[r2SCAN with HSE06 band edges] hexagonal lanthanum oxide (#164), carbon interstitial (C_i), under the most favourable growth conditions for the dopant, Δμ_C = 0 eV relative to the elemental phase (remark: a lower state may be missing; not checked against measurements): formation energy at the VBM for charge state -2 = 11.66 eV, formation energy (EF = Eg/2) = 3.56 eV
[r2SCAN with HSE06 band edges] 3C-silicon carbide (#216), beryllium substitutional on carbon (BeC), optimal growth conditions for doping, Be at -0.13 eV and C at -0.59 eV on a chemical-potential scale where the pure elements are 0 (remark: not checked against measurements): formation energy at the VBM for charge state +2 = 3.00 eV, formation energy at the VBM for charge state +1 = 4.05 eV, formation energy at the VBM for charge state 0 = 5.39 eV, formation energy at the VBM for charge state -1 = 7.24 eV, formation energy at the VBM for charge state -2 = 9.79 eV, formation energy (EF = Eg/2) = 5.17 eV
[r2SCAN with HSE06 band edges] rhombohedral BaTiO3 (R3m), B on O's site, in the growth that favours it most, with chemical potentials relative to the elements of -0.75 eV for B and -4.62 eV for O (remark: not converged with the cell's size; not checked against measurements): formation energy at the VBM for charge state -2 = 11.39 eV
[HSE06 hybrid DFT] ScAl7N8 (Cm), interstitial Mo, an ordered alloy, with the pure elements as reservoirs (remark: a lower state may be missing; a hybrid suits this metal reservoir poorly; not checked against measurements): formation energy at the VBM for charge state 0 = 8.07 eV
[r2SCAN+rVV10 with HSE06 band edges] zinc-blende ZnTe, tin substitutional on zinc (SnZn), optimal growth conditions for doping, Sn at 0 eV and Zn at -0.51 eV on a chemical-potential scale where the pure elements are 0 (remark: the defect may not keep this charge in a larger cell; not checked against measurements): formation energy at the VBM for charge state -3 = 9.12 eV, formation energy at the VBM for charge state -4 = 11.67 eV
[r2SCAN with HSE06 band edges + a polaron self-interaction correction] ζ-niobium pentoxide, indium substitutional on niobium (InNb), optimal growth conditions for doping, In at -3.31 eV and Nb at -7.36 eV on a chemical-potential scale where the pure elements are 0 (remark: not checked against measurements): formation energy at the VBM for charge state -1 = 5.07 eV
[r2SCAN with HSE06 band edges] bixbyite indium oxide (#206), sulfur substitutional on oxygen (SO), Δμ_S = 0 eV, Δμ_O = 0 eV, relative to the elemental phases (remark: not checked against measurements): formation energy at the VBM for charge state +2 = 0.34 eV, formation energy at the VBM for charge state +1 = 2.15 eV, formation energy at the VBM for charge state 0 = 3.32 eV, formation energy (EF = Eg/2) = 2.94 eV
[r2SCAN with HSE06 band edges] tetragonal GeSi3 (#115), aluminum interstitial (Al_i), chemically ordered alloy, growth conditions giving the lowest formation energy, Δμ(Al) = 0 eV with respect to elemental Al (remark: a lower state may be missing; the defect may not keep this charge in a larger cell; not checked against measurements): formation energy at the VBM for charge state +2 = 2.50 eV
[HSE06 hybrid DFT] orthorhombic disilicon dinitride oxide (#36), zinc substitutional on silicon (ZnSi), atoms exchanged with reservoirs of the pure elements (remark: not checked against measurements): formation energy at the VBM for charge state -2 = 11.07 eV
[HSE06 hybrid DFT] monoclinic hafnium oxide, iridium substitutional on hafnium (IrHf), atoms exchanged with reservoirs of the pure elements (remark: a hybrid suits this metal reservoir poorly; not checked against measurements): formation energy at the VBM for charge state -1 = 12.78 eV, formation energy at the VBM for charge state -3 = 21.67 eV
[r2SCAN with HSE06 band edges] cubic Y2O3 (Ia-3), Al on Y's site, on the 8a site with 6 O neighbours at a mean 2.28 Å, in the growth that favours it most, with chemical potentials relative to the elements of -6.86 eV for Al and -8.04 eV for Y (remark: not checked against measurements): formation energy at the VBM for charge state +3 = 0.18 eV, formation energy at the VBM for charge state +2 = 0.65 eV, formation energy at the VBM for charge state 0 = 1.99 eV, formation energy (EF = Eg/2) = 1.99 eV
[r2SCAN with HSE06 band edges] triclinic HZO (#2), boron substitutional on oxygen (BO), chemically ordered alloy, 2i lattice site, neighbour shell of 1 Hf, 2 Zr and 1 O with mean radius 2.20 Å, chemical potential limit most favourable to the defect (B: -0.18 eV, O: -4.2 eV, pure elements taken as zero) (remark: not checked against measurements): formation energy at the VBM for charge state -2 = 13.80 eV, formation energy at the VBM for charge state -3 = 18.28 eV
[r2SCAN+rVV10 with HSE06 band edges] 2H-tungsten diselenide, tin substitutional on selenium (SnSe), optimal growth conditions for doping, Sn at -0.04 eV and Se at -0.92 eV on a chemical-potential scale where the pure elements are 0 (remark: not checked against measurements): formation energy at the VBM for charge state +1 = 2.32 eV, formation energy at the VBM for charge state 0 = 2.43 eV, formation energy at the VBM for charge state -1 = 3.08 eV, formation energy at the VBM for charge state -2 = 4.16 eV, formation energy (EF = Eg/2) = 2.33 eV
[r2SCAN+rVV10 with HSE06 band edges] zinc-blende InAs (F-43m), interstitial Cu, in the growth that favours it most, with chemical potentials relative to the elements of 0 eV for Cu (remark: a lower state may be missing; not checked against measurements): formation energy at the VBM for charge state +1 = 0.62 eV, formation energy (EF = Eg/2) = 0.84 eV
[r2SCAN+rVV10 with HSE06 band edges] 3R-indium monoselenide, aluminum interstitial (Al_i), under the most favourable growth conditions for the dopant, Δμ_Al = -0.72 eV relative to the elemental phase (remark: a lower state may be missing; an unsure finite-size correction; not checked against measurements): formation energy at the VBM for charge state +3 = 0.81 eV
[HSE06 hybrid DFT] monoclinic zirconia, ruthenium substitutional on zirconium (RuZr), atoms exchanged with reservoirs of the pure elements (remark: not converged with the cell's size; a hybrid suits this metal reservoir poorly; not checked against measurements): formation energy at the VBM for charge state +3 = 6.32 eV
[r2SCAN+rVV10 with HSE06 band edges] 3R-molybdenum disulfide, nitrogen substitutional on sulfur (NS), Wyckoff site 3a, coordination number 3 with Mo ligands, mean distance 2.40 Å, optimal growth conditions for this dopant, elemental-referenced chemical potentials -1.03 eV (N) and -1.38 eV (S) (remark: not checked against measurements): formation energy at the VBM for charge state 0 = 1.75 eV, formation energy at the VBM for charge state -1 = 1.91 eV, formation energy (EF = Eg/2) = 1.19 eV
[r2SCAN with HSE06 band edges] corundum-type gallium oxide, sodium substitutional on gallium (NaGa), optimal growth conditions for doping, Na at -2.51 eV and Ga at -3.53 eV on a chemical-potential scale where the pure elements are 0 (remark: not checked against measurements): formation energy at the VBM for charge state +2 = 3.65 eV, formation energy at the VBM for charge state 0 = 4.96 eV, formation energy at the VBM for charge state -2 = 7.31 eV, formation energy (EF = Eg/2) = 2.67 eV
[r2SCAN+rVV10 with HSE06 band edges] 2H-molybdenum diselenide, yttrium substitutional on molybdenum (YMo), optimal growth conditions for doping, Y at -5.57 eV and Mo at -2.27 eV on a chemical-potential scale where the pure elements are 0 (remark: not checked against measurements): formation energy at the VBM for charge state +1 = 3.60 eV, formation energy at the VBM for charge state 0 = 3.48 eV, formation energy at the VBM for charge state -1 = 3.82 eV, formation energy at the VBM for charge state -2 = 4.59 eV, formation energy at the VBM for charge state -3 = 5.85 eV, formation energy (EF = Eg/2) = 3.13 eV
[r2SCAN with HSE06 band edges] cubic strontium titanate (#221), tungsten interstitial (W_i), under the most favourable growth conditions for the dopant, Δμ_W = 0 eV relative to the elemental phase (remark: a lower state may be missing; not converged with the cell's size; not checked against measurements): formation energy at the VBM for charge state +2 = 1.59 eV
[r2SCAN+rVV10 with HSE06 band edges] tungstenite (tungsten disulfide) (#194), zinc substitutional on tungsten (ZnW), optimal growth conditions for doping, Zn at -1.95 eV and W at -2.74 eV on a chemical-potential scale where the pure elements are 0 (remark: not checked against measurements): formation energy at the VBM for charge state 0 = 4.27 eV
[r2SCAN with HSE06 band edges + a polaron self-interaction correction] zircon (ZrSiO4), gadolinium substitutional on silicon (GdSi), optimal growth conditions for doping, Gd at -8.08 eV and Si at -7.11 eV on a chemical-potential scale where the pure elements are 0 (remark: not converged with the cell's size; the guest's 4f shell is frozen; not checked against measurements): formation energy at the VBM for charge state 0 = 5.66 eV
[r2SCAN with HSE06 band edges + a hydrogenic model with r2SCAN's band mass] tetragonal zinc orthostannate (#91), erbium substitutional on zinc (ErZn), Wyckoff 4c, CN = 4 (O), d_avg = 1.99 Å, growth conditions minimizing the formation energy, with μ_Er − μ_Er(element) = -5.7 eV and μ_Zn − μ_Zn(element) = -0.48 eV (remark: the guest's 4f shell is frozen; not checked against measurements): formation energy at the VBM for charge state 0 = 1.38 eV
[r2SCAN with HSE06 band edges] quartz-type germanium dioxide, copper interstitial (Cu_i), under the most favourable growth conditions for the dopant, Δμ_Cu = 0 eV relative to the elemental phase (remark: a lower state may be missing; not checked against measurements): formation energy at the VBM for charge state +1 = -2.28 eV, formation energy (EF = Eg/2) = 0.47 eV
[r2SCAN with HSE06 band edges + a hydrogenic model with r2SCAN's band mass] c-boron nitride, sulfur substitutional on nitrogen (SN), optimal growth conditions for doping, S at -0.71 eV and N at -2.38 eV on a chemical-potential scale where the pure elements are 0 (remark: not converged with the cell's size; not checked against measurements): formation energy at the VBM for charge state 0 = 7.12 eV
[r2SCAN with HSE06 band edges] alpha-Al2O3 (R-3c), interstitial Li, in the growth that favours it most, with chemical potentials relative to the elements of -1.19 eV for Li (remark: a lower state may be missing; not checked against measurements): formation energy at the VBM for charge state +1 = -2.82 eV, formation energy (EF = Eg/2) = 1.24 eV
[r2SCAN with HSE06 band edges + a polaron self-interaction correction] rhombohedral PZT 50/50 (#160), bismuth substitutional on lead (BiPb), Wyckoff site 3a, coordination number 9 with O ligands, mean distance 2.77 Å, optimal growth conditions for this dopant, elemental-referenced chemical potentials 0 eV (Bi) and -0.34 eV (Pb) (remark: a lower state may be missing; not checked against measurements): formation energy at the VBM for charge state 0 = 1.42 eV
[r2SCAN with HSE06 band edges + a polaron self-interaction correction] rutile (titanium dioxide), tantalum substitutional on titanium (TaTi), optimal growth conditions for doping, Ta at -1.66 eV and Ti at -2.55 eV on a chemical-potential scale where the pure elements are 0 (remark: not checked against measurements): formation energy at the VBM for charge state 0 = 0.07 eV
[r2SCAN with HSE06 band edges] InAl7N8 (Cm), As on N's site, an ordered alloy, on the 2a site with 4 Al neighbours at a mean 1.94 Å, with chemical potentials relative to the elements of -0.78 eV for As and -0.2 eV for N (remark: not checked against measurements): formation energy at the VBM for charge state +2 = 2.79 eV, formation energy at the VBM for charge state +1 = 3.36 eV, formation energy at the VBM for charge state 0 = 4.62 eV, formation energy (EF = Eg/2) = 4.62 eV
[r2SCAN+rVV10 with HSE06 band edges] rhombohedral Sb2Te3 (R-3m), Ti on Sb's site, in the growth that favours it most, with chemical potentials relative to the elements of -2.06 eV for Ti and 0 eV for Sb (remark: an unsure finite-size correction; the defect may not keep this charge in a larger cell; not checked against measurements): formation energy at the VBM for charge state -1 = 1.08 eV
[r2SCAN with HSE06 band edges] zinc-blende ZnSe, boron interstitial (B_i), under the most favourable growth conditions for the dopant, Δμ_B = 0 eV relative to the elemental phase (remark: a lower state may be missing; an unsure finite-size correction; not checked against measurements): formation energy at the VBM for charge state +3 = 1.21 eV
[r2SCAN with HSE06 band edges] alpha-aluminum fluoride (#167), germanium substitutional on aluminum (GeAl), optimal growth conditions for doping, Ge at -0.94 eV and Al at -6.7 eV on a chemical-potential scale where the pure elements are 0 (remark: not checked against measurements): formation energy at the VBM for charge state +1 = -4.85 eV, formation energy at the VBM for charge state 0 = 1.74 eV, formation energy at the VBM for charge state -1 = 8.26 eV, formation energy (EF = Eg/2) = 0.40 eV